DFT results

ScGaO3 [R32] by DFT (PBEsol) (remark: doubtful) => hole mass (harmonic mean over directions) 1.393 m_e
PtPdSi [F-43m], lattice parameters set to PtNiSi values by r2SCAN meta-GGA => density of states within about 0.2 eV of the Fermi level 0.395 states/eV per atom, mean Fermi velocity 7.074 10⁵ m/s
WRe3STe7 [Pm] by r2SCAN+rVV10 => density 9.268 g/cm³, mean distance to the nearest neighbour 2.635 Å, lattice constant a 6.184 Å, lattice constant b 3.400 Å, lattice constant c 14.25 Å, β of the conventional cell 94.07 °
Cs2NaInCl6 [Fm-3m], +1.6% biaxial strain in the (001) plane by optB88-vdW (remark: doubtful) => hole mass (harmonic mean over directions) 1.683 m_e
InGa2YN4 [P-42m] by DFT (PBE) (remark: without LO-TO splitting) => highest zone-center phonon frequency 626 cm-1
PdNiSi2 [P21/m], ε_biax = -0.75% in the (001) plane by DFT-LDA => density of states within about 0.2 eV of the Fermi level 0.322 states/eV per atom
TlGaTe2 (thallium gallium ditelluride), ultrathin sheet, uniaxial strain εyy = -0.75%, y in-plane and ⊥ shortest lattice vector by DFT (PBE) (remark: doubtful) => ionization energy 4.6 eV
Li4TaBiNb2O12 [R3] by DFT (PBEsol) => mean electron effective mass 2.33 m_e